Computed values

Calculations on a tin-on-hafnium substitution in monoclinic HfO₂ (#14) (neutral charge state) with r²SCAN yield a nearest-neighbor Sn–O distance of 2.04 Å, a spring constant for stretching between tin and the closest oxygen atom of 9.1 eV/Å², a d(Sn–O) for the 2nd closest O atom of 2.05 Å, a radial Sn–O force constant k_r (2nd closest neighbouring O atom) of 8.2 eV/Å², a d(Sn–O) for the 3rd nearest O atom of 2.11 Å and a k_stretch(Sn–O) for the 3rd nearest O of 5.3 eV/Å².
With r²SCAN, we obtain for rutile SnO2 (P42/mnm) an interatomic separation r(Sn-O) for the 6 O atoms closest to Sn of 2.07 Å and a Sn–O bond-stretching stiffness for each of the 6 O atoms closest to Sn of 7.8 eV/Å².
Calculations on a tin-on-zinc substitution in wurtzite ZnO (q = +2) with GGA-PBEsol yield an interatomic separation r(Sn-O) for the 3 O atoms closest to Sn of 1.98 Å, a Sn–O bond-stretching stiffness for each of the 3 O atoms closest to Sn of 14.6 eV/Å², a d(Sn–O) for the 4th nearest O atom of 2.00 Å and a bond-stretching force constant k between Sn and its 4th closest O atom of 13.5 eV/Å².
With r²SCAN, we obtain for Sn on Zr's site in monoclinic ZrO2 (P21/c) (neutral) a nearest-neighbor Sn–O distance of 2.04 Å, a spring constant for stretching between tin and the closest oxygen atom of 8.5 eV/Å², a d(Sn–O) for the 2nd closest O atom of 2.06 Å, a radial Sn–O force constant k_r (2nd closest neighbouring O atom) of 7.4 eV/Å², a d(Sn–O) for the 3rd nearest O atom of 2.11 Å and a k_stretch(Sn–O) for the 3rd nearest O of 5.1 eV/Å².